DFT results

formula & space group & functional & remark & result \\
\hline
CoZr3 & #121 & r²SCAN & - & Zr 4d PDOS per atom integrated over occupied states 3.1; DOS-weighted average of E − EF over occupied Zr 4d states -1.60 eV; Co 3d PDOS per atom integrated over occupied states 7.9; DOS-weighted average of E − EF over occupied Co 3d states -1.97 eV \\
AgLa5Mg4 & #123 & r²SCAN & metallic, and in good metals electrons carry most of the heat & ratio of bulk modulus to shear modulus 1.88; vl 3.63 km/s; transverse acoustic velocity 2.03 km/s; average sound velocity 2.25 km/s; Debye temperature 214 K; minimum lattice contribution to the thermal conductivity 0.44 W/m-K \\
Sr3LaPd8 & R3m & r²SCAN & - & lanthanum electric field gradient (Vzz) 0.32 ×10²¹ V/m²; EFG asymmetry (La) 0.00; La quadrupolar coupling magnitude 1.60 MHz; highest pure quadrupole resonance frequency of lanthanum 0.343 MHz \\
InNTiZr2 & #123 & r²SCAN & - & In 5p PDOS per atom integrated over occupied states 2.5; DOS-weighted average of E − EF over occupied In 5p states -2.65 eV; N 2p PDOS per atom integrated over occupied states 4.1; DOS-weighted average of E − EF over occupied N 2p states -5.21 eV \\